Calculations on adsorbed SiHCl₃ on Si-terminated Mo₃Si(110) carrying 11.8 pre-adsorbed N per nm² (1.35 nm² cell) with rev-vdW-DF2 (remark: the surface itself rearranges; the layer rearranges into a lower form than its reference; may include a further rebuilding of the surface) yield a r_max(Cl–Si), adsorbate-internal bonds of 2.06 angstrom and an internal Si-H bond length of the adsorbate of 1.48 angstrom.